Calculated properties

With sX-LDA, we obtain for lead selenide (11-20) [P6₃/mmc, hexagonal] (film thickness 8.4 Å) (remark: doubtful: it includes the strain energy of another functional's geometry) a surface energy per unit area of 0.40 J m⁻².